formula  space group  theory  remark  ρ_calc [g/cc]  experimental value
AgCuLa2O2S2  P-4m2  r²SCAN  -  6.32  -
urea (CH4ON2)  P-421m  r2SCAN+rVV10  -  1.43  -
Fe7Ge6Hf4  Im-3m  r²SCAN  -  10.3  -
As4CuLa2Pd3  P-4m2  r²SCAN  -  8.19  -
LaTa2Fe3  P4/mmm  r²SCAN  -  11.1  -
AlRuU  P-62m  r²SCAN  -  11  -
sodium metaniobate  Pna2_1  r²SCAN  -  4.60  NaNbO3 (orthorhombic, Pbcm): density = 4.55 g/cm³
AlGaP2S8  P222  r2SCAN+rVV10  -  2.28  -
Rh2ZrAl  Fm-3m  r²SCAN  elastically unstable  8.62  -
BaCu3H2O10V2  C2/m  r²SCAN  -  4.69  BaCu3H2O10V2 (vesignieite): density = 4.604 g/cm³ (single crystal, observed specific gravity)
Al6Sc5Ti  Immm  r²SCAN  -  3.23  -
Sn2PO4  C2  r2SCAN+rVV10  elastically unstable  4.39  -